Calculated properties

When the (001) surface of monoclinic Ba2Cu4Zn5 intermetallic [No. 12] (12.4 Å slab) is calculated with DFT-HSE06, the DOS within ~0.2 eV of EF is 0.412 states/eV per atom.
When cubic CrIr3 intermetallic [No. 221] is calculated with r²SCAN+rVV10 (remark: doubtful: it includes the strain energy of another functional's geometry), the enthalpy of formation is -0.24 eV atom⁻¹.
When the (11-20) surface of trigonal SrAl2H2 (strontium aluminum hydride) [No. 164] (11.3 Å slab) is calculated with PET-MAD-S 1.6 (machine-learned potential), the specific surface energy is 1.03 J m-2.
When triclinic Fe2Co5PtNi4 intermetallic [No. 2] is calculated with MACE-MPA-0 (machine-learned potential), the enthalpy of formation is -0.03 eV atom⁻¹.
We ran DFT-r2SCAN on HoPdBi [F-43m] and found that its magnetic moment is 1.23 μ_B/atom.
We ran r²SCAN-L on rhombohedral ScVO3 (scandium vanadium oxide) [No. 161] and found that its magnetic moment is 0.40 μ_B/atom.
When orthorhombic Gd2S3 (gadolinium sulfide) [No. 62] is calculated with DFT-r2SCAN, the magnetic moment is 2.80 μ_B/atom.
When Sn substituting for Zn in Y2ZnAl [Amm2] (1 in 6) is calculated with optPBE-vdW (remark: doubtful: it includes the strain energy of another functional's geometry), the substitution energy E_sub is -0.78 eV.
We ran DFT-HSE06 on hexagonal CsLaTe2 (cesium lanthanum telluride) [No. 194] and found that its theoretical maximum bandgap in the neighbourhood of the Fermi energy is 2.313 eV and its theoretical ε(lowest unoccupied) − ε(highest occupied) is 2.313 eV.
When rhombohedral Ca4Au3Bi intermetallic [No. 166] is calculated with DFT-r2SCAN, the enthalpy of formation is -0.86 eV atom⁻¹.
We ran DFT-r2SCAN on a neutral scandium-on-gallium antisite in trigonal ScAgGa intermetallic [No. 157] (periodic cell with 27 atoms) and found that its DOS within ~0.4 eV of EF is 0.497 states/eV per atom.
We ran DFT-HSE06 on the (110) surface of tetragonal IrNi3 intermetallic [No. 123] (7.3 Å slab) (remark: doubtful: it includes the strain energy of another functional's geometry) and found that its specific surface energy is 1.78 J m-2.
We ran rev-vdW-DF2 on Ta substituting for Sn in Ba3Sn2O7 [I4/mmm] (1 in 4) and found that its theoretical maximum bandgap in the neighbourhood of the Fermi energy is 2.132 eV and its theoretical ε(lowest unoccupied) − ε(highest occupied) is 0.000 eV.
We ran HSE06+D3 on a free-standing 2D crystal of monoclinic Sn2PtS6 (tin platinum sulfide) [No. 12] (layer count 2) and found that its theoretical minimum direct band gap is 2.705 eV and its directional harmonic mean hole mass ⟨1/mh*⟩⁻¹ is 0.536 m₀.
When the (110) surface of tetragonal Ba4SrAu5 intermetallic [No. 123] (8.3 Å slab) is calculated with DFT-HSE06, the E_vac − EF is 2.42 eV.
We ran DFT-PBEsol on a hafnium-on-manganese substitution in rhombohedral MnGa4 intermetallic [No. 166] (substitution level 1/6) and found that its lattice parameter along the a axis is 7.925 Å, its unit-cell edge length c is 4.863 Å, its mean dopant–neighbour distance over the 8 closest atoms is 2.540 Å and its per-atom volume change ΔV/V0 is 5.015 %.
When a manganese-on-zinc substitution in monoclinic Ba2ZnO3 (barium zinc oxide) [No. 15] (substitution level 1/4) is calculated with DD-r²SCANH, the theoretical maximum bandgap in the neighbourhood of the Fermi energy is 4.379 eV, the theoretical ε(lowest unoccupied) − ε(highest occupied) is 4.379 eV and the total spin moment ms of the cell is 5 Bohr magnetons.
We ran vdW-DF3-opt1 on a palladium-on-gold substitution (next to 8 Au and 4 Cu) in tetragonal Au4Cu intermetallic [No. 139] (substitution level 1/20) (remark: doubtful: the k-mesh, or the interpolation on it, may be too coarse) and found that its DOS within ~0.4 eV of EF is 0.271 states/eV per atom.
When Sn substituting for Ga in Ca2Cu3Ga2 [C2/m] (1 in 8) is calculated with PET-OMAD-S (machine-learned potential), the substitution energy E_sub is -0.09 eV.
We ran DFT-PBEsol on a neutral vacancy on the nickel sublattice in tetragonal MgNi2In intermetallic [No. 123] (32-atom cell, μi = μi(pure element)) and found that its E_f is 0.21 eV.
We ran rigid-ion Morse (force field) on the (001) surface of monoclinic TiSiO4 [No. 14] (9.5 Å slab) and found that its specific surface energy is 1.74 J m-2.
We ran DFT-HSE06 on Ca4Pd3PtIn2 [P1] and found that its V/N is 23.2 Å3/atom.
We ran DFT-HSE06 on hexagonal ZrTaAlC (zirconium tantalum aluminum carbide) [No. 186] and found that its compression modulus is 171 GPa.
When the (100) surface of tetragonal CaPdCuGa2 intermetallic [No. 119] (4.2 Å slab) is calculated with DFT (LDA), the DOS within ~0.2 eV of EF is 0.492 states/eV per atom.
We ran WC on the (10-10) surface of trigonal Cs2SrMnBr6 (cesium strontium manganese bromide) [No. 164] (6.7 Å slab) and found that its magnetic moment is 0.50 μ_B/atom.
We ran r²SCAN+D3(BJ) on trigonal In2GaSe2S [No. 156] and found that its theoretical maximum bandgap in the neighbourhood of the Fermi energy is 0.981 eV and its theoretical ε(lowest unoccupied) − ε(highest occupied) is 0.981 eV.
We ran r²SCAN+SOC on Al substituting for In (6-fold site) in brownmillerite Sr2In2O5 [Ima2] (1 in 8) (remark: doubtful: it includes the strain energy of another functional's geometry) and found that its substitution energy E_sub is -3.36 eV.
We ran r²SCAN+D3(BJ)+SOC on the (100) surface of tetragonal PtCu3 intermetallic [No. 139] (5.6 Å slab) and found that its DOS within ~0.2 eV of EF is 0.386 states/eV per atom.
When a rhodium-on-titanium substitution (site 1 of 2) in γ-Ti3O5 (substitution level 1/12) is calculated with GFN1-xTB (tight binding), the DOS within ~0.4 eV of EF is 1.106 states/eV per atom.
We ran SevenNet-l3i5 (machine-learned potential) on the (100) surface of orthorhombic Ca2Cu3O5 (calcium copper oxide) [No. 65] (7.7 Å slab) and found that its specific surface energy is 0.88 J m-2.
When the (001) surface of orthorhombic FeB (iron boride) [No. 62] (5.9 Å slab) is calculated with WC, the magnetic moment is 0.85 μ_B/atom.
We ran DFT-r2SCAN on F substituting for O (site 2 of 4) in ZrVO4 [C2/m] (6.25% F) and found that its total spin moment ms of the cell is 5 Bohr magnetons and its largest atomic spin magnetic moment is 1.585 Bohr magnetons.